| formula | case | functional | result |
|---|---|---|---|
| single Cu dopant replacing a host atom 3.7 Å under the Rh(100) surface | - | rev-vdW-DF2 | vertical offset of Cu above the highest atoms of the clean substrate -3.75 Å; shift of Cu from its lattice site 0.02 Å; shortest Cu–Rh distance 2.69 Å; Bader net atomic charge Q(Cu) 0.20 e; largest host-lattice atomic displacement u_max 0.02 Å |
| single Cu-for-Mo substitution 1.5 Å under the terminating Si plane of Mo₃Si(110) | Cu relaxes off the site | rev-vdW-DF2 | vertical offset of Cu above the highest atoms of the clean substrate -0.18 Å; shift of Cu from its lattice site 1.35 Å; shortest Cu–Si distance 2.29 Å; shortest Cu–Mo distance 2.66 Å; Bader net atomic charge Q(Cu) -0.28 e; largest host-lattice atomic displacement u_max 0.14 Å |